{"formula": "gas-phase reaction La(NEt2)3 → LaH(NEt2)2 + EtN=CHMe", "xc": "transition-state theory on r2SCAN-D4//PBE0-D3(BJ)", "remark": "not checked against measurements; the saddle lies below the separated products", "log10[k∞(200 °C)/s⁻¹]": 1.0, "log10[k∞(300 °C)/s⁻¹]": 4.4, "log10[k∞(400 °C)/s⁻¹]": 6.0}